According to r²SCAN+SOC, Ra₂HfSe₂S₂ [I4/mmm] has a VB split-off energy of 0.49 eV, a SOC-induced valence-band spin splitting of 0.00 meV, a valence-band spin-splitting strength α_v of 0.00 eV Å, a conduction-electron spin splitting of 0.00 meV and a conduction-band spin-splitting coefficient α of 0.00 eV Å.

At the DFT-r2SCAN level, Sr₂Zn₃Ga₄Sn [P4̄m2] shows a mean atomic volume of 21.2 Å3/atom.

According to DFT-HSE06, PdUSe6 [P-1] has a calculated bandgap of 0.00 eV.

According to DFT-r2SCAN, Ag₆Mo₂O₇ClF₃ [P3m1] has a pressure derivative of the band gap of -1.9 meV/GPa, a calculated ∂E_g/∂(ln V) of 0.13 eV and a bulk modulus B of 69.8 GPa.

At the DFT-r2SCAN level, Bi2O2S [I4/mmm] shows an average atomic basin volume of bismuth from Bader analysis of 18.4 Å³, an average atomic basin volume of oxygen from Bader analysis of 12.1 Å³ and an average atomic basin volume of sulfur from Bader analysis of 27.5 Å³.

According to DFT-r2SCAN, ZrZnIn₂ [P4/mmm] has an avg. Bader charge (Zr) of 1.18 e, an avg. Bader charge (Zn) of -0.36 e and an avg. Bader charge (In) of -0.41 e.

At the DFT-r2SCAN level, Sc₃MgAl₂ [P4/mmm] shows a resistivity–mean free path product along the worst axis of 28.8 ×10⁻¹⁶ Ω m².

According to r²SCAN+U, Ca₂NiSbO₆ [P2₁/m] has a calculated total gap width in the non-metallic spin channel of 2.56 eV.

According to DFT-r2SCAN, CaGdON [P4/mmm] has an enthalpy of formation of -2.45 eV atom⁻¹.

According to r²SCAN+rVV10, C₁₆H₁₈Cl₂N₄ [P1̄] has a density of states effective mass for electrons of 3.3 m_0, an effective density of states at the conduction band edge at room temperature of 1.5e+20 per cm³, a splitting between the lowest and second-lowest conduction bands of 0.01 eV, an effective mass of holes of 16 m_0, a hole density-of-states effective mass of 14 m_0 and a VB effective density of states at room temperature of 1.3e+21 per cm³.

At the DFT-r2SCAN level, CaRhAl₁₁ [C2/m] shows an occupation n_4d per Rh atom of 8.5, a Rh 4d-band center vs. E_F (occupied states) of -3.58 eV, an occupation n_3p per Al atom of 2.2 and an Al 3p-band center vs. E_F (occupied states) of -4.30 eV.

According to r²SCAN+rVV10 shifted to the HSE06 gap, C₃H₆N₂O [I4₁/a] has a RI at 589 nm (polarization ⊥ c) of 1.62 and a refractive index along the c axis at 589 nm of 1.75.

At the DFT-r2SCAN level, CaAu₆Zn₂ [P6/mmm] shows a bandwidth of hyperbolic dispersion of 0.00 eV and an average interband ε₂ between 800 and 2500 nm of 19.

According to DFT-r2SCAN, CuNb₃O₈ [P2₁/c] has an average atomic basin volume of copper from Bader analysis of 10.4 Å³, an average atomic basin volume of niobium from Bader analysis of 9.3 Å³ and an average atomic basin volume of oxygen from Bader analysis of 12.6 Å³.

At the DFT-r2SCAN level, RbCdAsO4 [P21/m] shows a principal EFG component V_zz at the As site of 3.86 ×10²¹ V/m², a η of the EFG at As of 0.17, an As quadrupolar coupling constant C_Q (absolute value) of 29.0 MHz and a highest NQR transition frequency for As of 14.6 MHz.

At the r²SCAN+rVV10 level, Al₂BiP [I4̄2d] shows a mean atomic volume of 25.4 Å3/atom.

According to r²SCAN+SOC, Ti₂VRh [P4/mmm] has a m_L(V) with spins along the c direction of -0.016 μ_B, a m_L(Rh) with spins along the c direction of 0.002 μ_B, a V orbital moment for magnetization along the a axis of -0.016 μ_B and a Rh orbital moment for magnetization along the a axis of 0.000 μ_B.

According to DFT-r2SCAN, Ca₂Rh₄ZnSn₃ [P4̄m2] has a distance between the nearest rhodium and tin atoms of 2.58 Å, a distance between the nearest rhodium and zinc atoms of 2.58 Å and a distance between the nearest calcium and tin atoms of 3.35 Å.

According to DFT-r2SCAN, Sc₃TiCo₈ [R3m] has a principal EFG component V_zz at the Ti site of -0.14 ×10²¹ V/m², a η of the EFG at Ti of 0.00, a Ti quadrupolar coupling constant C_Q (absolute value) of 0.821 MHz and a highest NQR transition frequency for Ti of 0.176 MHz.

At the r²SCAN+SOC level, CuPaS₃ [Cmcm] shows a SOC-induced valence-band spin splitting of 0.00 meV, a valence-band spin-splitting strength α_v of 0.00 eV Å, a conduction-electron spin splitting of 0.00 meV and a conduction-band spin-splitting coefficient α of 0.00 eV Å.

At the r²SCAN+U level, La₅CoRe₃O₁₆ [P1̄] shows a C45 of 5.1 GPa, a C46 of 3.3 GPa and a C56 of 5.0 GPa.

At the DFT-r2SCAN level, Zr₆RuSe₂ [P6̄2m] shows a distance between the nearest zirconium and ruthenium atoms of 2.63 Å and a distance between the nearest zirconium and selenium atoms of 2.89 Å.

At the r²SCAN+rVV10 level, Sr₂SbH [P4/nmm] shows a mean atomic volume of 26.8 Å3/atom.

At the DFT-r2SCAN level, Ag₁₅In₄Sn [P4/mmm] shows a reflectivity (450 nm) of 64 %, a reflectivity (550 nm) of 83 %, a reflectivity (633 nm) of 88 % and a reflectivity (650 nm) of 88 %.